## AsGaSr₂Te₅ [Cmc2₁]
r²SCAN+rVV10 results
valence-band separation Ev1 − Ev2: 0.36 eV

## As₂K₈Se [Immm]
r²SCAN+rVV10 results
valence-band separation Ev1 − Ev2: 0.00 eV

## Ba2AlTaO6 [R-3m]
r2SCAN meta-GGA results
valence-band separation Ev1 − Ev2: 0.14 eV

## Ac₄O₄Se₄Ti [C2/m]
r2SCAN meta-GGA results
valence-band separation Ev1 − Ev2: 0.11 eV

## CaCdCs₂I₆ [P-3m1]
r²SCAN+rVV10 results
valence-band separation Ev1 − Ev2: 0.00 eV

## Er₂K₃LaS₆ [C2/m]
r²SCAN+rVV10 results
valence-band separation Ev1 − Ev2: 0.00 eV

## LuO₁₃Pb₄Sb₃ [R3m]
r2SCAN meta-GGA results
valence-band separation Ev1 − Ev2: 0.03 eV

## Br₃CeCl [Imma]
r²SCAN+rVV10 results
valence-band separation Ev1 − Ev2: 0.34 eV

## HfRuTe [F-43m]
r2SCAN meta-GGA results
valence-band separation Ev1 − Ev2: 0.00 eV

## AgSSb [Pnma]
r²SCAN+rVV10 results
valence-band separation Ev1 − Ev2: 0.12 eV

## PSbSr₃ [Pnma]
r²SCAN+rVV10 results
valence-band separation Ev1 − Ev2: 0.01 eV

## C₁₀H₆O₂S₂ [P2₁/c]
r²SCAN+rVV10 results
valence-band separation Ev1 − Ev2: 0.00 eV

## C14H8Br2 [P21]
r²SCAN+rVV10 results
valence-band separation Ev1 − Ev2: 0.00 eV

## Na2CdPdF6 [P21/c]
r2SCAN meta-GGA results
valence-band separation Ev1 − Ev2: 0.00 eV

## Na3Ba3Bi2As [P-62m]
r²SCAN+rVV10 results
valence-band separation Ev1 − Ev2: 0.35 eV

## Cl₂HK [I4/mcm]
r²SCAN+rVV10 results
valence-band separation Ev1 − Ev2: 0.00 eV